Calculated properties

HSE06 hybrid DFT run on MgO [Fm-3m], osmium dopant on a magnesium site, charge +1, spin 1/2, about D4h symmetry, nucleus: O with 1 Os at 2.07 Å and 5 Mg at 2.13 to 2.16 Å, 2.07 Å from the atom with the most spin, mean of 4 alike finished: isotropic ¹⁷O hyperfine coupling a = -2.85 MHz, axial ¹⁷O hyperfine coupling b (A∥ = a + 2b) = -8.74 MHz, quadrupole coupling eQVzz/h of ¹⁷O = -3.88 MHz, field-gradient asymmetry η = 0.50, net spin on the atom (in its Voronoi cell) = 0.053 electrons, net p spin on the atom (in its PAW sphere) = 0.030 electrons
DD-PBE0 on HSE06 geometries run on HfSiO4 [I4_1/amd], titanium dopant on a hafnium site adjacent to interstitial hydrogen, charge 0, spin 1/2, about C1 symmetry, nucleus: O with 1 H at 0.98 Å, 1 Si at 1.69 Å, 1 Ti at 2.28 Å and 1 Hf at 2.44 Å, 2.28 Å from the atom with the most spin finished: isotropic ¹⁷O hyperfine coupling a = 2.96 MHz, axial ¹⁷O hyperfine coupling b (A∥ = a + 2b) = -0.58 MHz, quadrupole coupling eQVzz/h of ¹⁷O = -6.01 MHz, net spin on the atom (in its Voronoi cell) = 0.006 electrons
r2SCAN on HSE06 geometries run on corundum (Al2O3), hafnium dopant on an aluminum site adjacent to a magnesium dopant on an aluminum site, charge +1, spin 1/2, about C1 symmetry, nucleus: O with 3 Al at 1.84 to 2.02 Å and 1 Mg at 2.36 Å, with the most spin (remark: in a test radical the isotropic part was over 25% off the all-electron value) finished: isotropic ¹⁷O hyperfine coupling a = -73.9 MHz, axial ¹⁷O hyperfine coupling b (A∥ = a + 2b) = -83.0 MHz
PBEsol on HSE06 geometries run on monoclinic ZrO2, scandium dopant on a zirconium site adjacent to a tantalum dopant on a zirconium site, charge +1, spin 1/2, about C1 symmetry, nucleus: O with 3 Zr at 2.05 to 2.20 Å, 2.71 Å from the atom with the most spin finished: isotropic ¹⁷O hyperfine coupling a = -6.57 MHz, axial ¹⁷O hyperfine coupling b (A∥ = a + 2b) = -12.5 MHz, quadrupole coupling eQVzz/h of ¹⁷O = -1.57 MHz, net spin on the atom (in its Voronoi cell) = 0.080 electrons
DD-PBE0 on HSE06 geometries run on ferroelectric orthorhombic HfO2, fluorine dopant on an oxygen site adjacent to a titanium dopant on a hafnium site, charge +2, spin 1/2, on the O site with 3 Hf at a mean 2.10 Å, about C1 symmetry, nucleus: O with 1 Ti at 1.88 Å and 2 Hf at 2.26 to 2.51 Å, 2.23 Å from the atom with the most spin (remark: the electron may be partly the host's own) finished: isotropic ¹⁷O hyperfine coupling a = -47.2 MHz, axial ¹⁷O hyperfine coupling b (A∥ = a + 2b) = -61.9 MHz, quadrupole coupling eQVzz/h of ¹⁷O = -5.47 MHz, net spin on the atom (in its Voronoi cell) = 0.389 electrons
r2SCAN on HSE06 geometries run on tetragonal GeO2, iridium dopant on a germanium site, charge 0, spin 1/2, about D2h symmetry, nucleus: O with 3 Ge at 1.88 to 1.91 Å, 3.93 Å from the atom with the most spin, mean of 8 alike (remark: in a test radical the isotropic part was over 25% off the all-electron value) finished: isotropic ¹⁷O hyperfine coupling a = -1.03 MHz, axial ¹⁷O hyperfine coupling b (A∥ = a + 2b) = -0.58 MHz
PBEsol on HSE06 geometries run on ordered Hf0.5Zr0.5O2 [Pc], carbon dopant on an oxygen site adjacent to a lanthanum dopant on a hafnium site, polar orthorhombic phase, Hf and Zr in alternate (001) planes, charge 0, spin 1/2, on the O site with 2 Hf and 2 Zr at a mean 2.19 Å, about C1 symmetry, nucleus: O with 1 C at 1.40 Å, 1 Hf at 2.30 Å and 2 Zr at 2.30 Å, 1.4 Å from the atom with the most spin (remark: this charge is never the stable one) finished: isotropic ¹⁷O hyperfine coupling a = -5.13 MHz, axial ¹⁷O hyperfine coupling b (A∥ = a + 2b) = -21.9 MHz, quadrupole coupling eQVzz/h of ¹⁷O = -6.40 MHz, net spin on the atom (in its Voronoi cell) = 0.137 electrons
PBEsol on HSE06 geometries run on α-quartz SiO2 [P3221], Sn on Si's site next to interstitial Na, charge 0, spin 1/2, about C1 symmetry, nucleus: O with 1 Si at 1.59 Å and 1 Sn at 1.99 Å, 1.99 Å from the atom with the most spin finished: isotropic ¹⁷O hyperfine coupling a = -89.9 MHz, axial ¹⁷O hyperfine coupling b (A∥ = a + 2b) = -27.4 MHz, quadrupole coupling eQVzz/h of ¹⁷O = 3.90 MHz, net spin on the atom (in its Voronoi cell) = 0.172 electrons
HSE06 hybrid DFT run on β-Ga2O3, zinc dopant on a gallium site adjacent to interstitial lithium, charge +2, spin 1, on the Ga site with 4 O at a mean 1.84 Å, about Cs symmetry, nucleus: O with 1 Li at 1.89 Å and 2 Ga at 1.89 to 2.02 Å, with the most spin, mean of 2 alike finished: isotropic ¹⁷O hyperfine coupling a = -36.2 MHz, axial ¹⁷O hyperfine coupling b (A∥ = a + 2b) = -59.7 MHz, quadrupole coupling eQVzz/h of ¹⁷O = -11.8 MHz, field-gradient asymmetry η = 0.55, net spin on the atom (in its Voronoi cell) = 0.775 electrons, net s spin on the atom (in its PAW sphere) = 0.015 electrons
DD-PBE0 on HSE06 geometries run on cubic Y2O3, germanium dopant on an yttrium site adjacent to the oxygen self-interstitial, charge 0, spin 1/2, on the Y site with 6 O at a mean 2.28 Å, about C1 symmetry, nucleus: O with 3 Y at 2.17 to 2.44 Å and 1 O at 2.19 Å, part of the defect and with the most spin (remark: this charge is never the stable one) finished: isotropic ¹⁷O hyperfine coupling a = -47.8 MHz, axial ¹⁷O hyperfine coupling b (A∥ = a + 2b) = -122 MHz, quadrupole coupling eQVzz/h of ¹⁷O = -12.8 MHz, net spin on the atom (in its Voronoi cell) = 0.778 electrons
HSE06 hybrid DFT run on anatase TiO2, chromium dopant on a titanium site, charge -1, spin 3/2, about D2d symmetry, nucleus: O with 2 Ti at 1.87 to 1.95 Å and 1 Cr at 1.97 Å, 1.97 Å from the atom with the most spin, mean of 4 alike finished: isotropic ¹⁷O hyperfine coupling a = 1.97 MHz, axial ¹⁷O hyperfine coupling b (A∥ = a + 2b) = 0.92 MHz, quadrupole coupling eQVzz/h of ¹⁷O = -1.69 MHz, field-gradient asymmetry η = 0.42, net spin on the atom (in its Voronoi cell) = 0.020 electrons, net s spin on the atom (in its PAW sphere) = -0.001 electrons